Y₃AuZn₂AlGa₂ [Amm2, no. 38] by BEEF-vdW -> electronic DOS in a window of about ±0.4 eV centered on the Fermi energy 0.505 states/eV per atom, mixing energy relative to Y₃AuZn₂Al₃ and Y₃AuZn₂Ga₃ in the P6̄2m structure -3.001 meV atom⁻¹
beta-molybdenum digermanide, Mn replacing Ge, 5.56% Mn doping by DFT-r2SCAN -> electronic DOS in a window of about ±0.4 eV centered on the Fermi energy 0.283 states/eV per atom, DOS spin polarization near EF 26.12 %, cell spin magnetic moment 3.606 μB, highest spin magnetic moment among all atomic sites 3.958 μB
La5Nb2O12 [C2/m] by DFT-PBEsol -> electronic DOS in a window of about ±0.4 eV centered on the Fermi energy 0.105 states/eV per atom
B2 CoGa [Pm3̄m, no. 221], Sn replacing Co, 1 out of 16 by PBEsol+SOC -> electronic DOS in a window of about ±0.4 eV centered on the Fermi energy 0.576 states/eV per atom, cell spin magnetic moment 5.943 μB, highest spin magnetic moment among all atomic sites 0.522 μB, maximum absolute local orbital moment 0.024 μB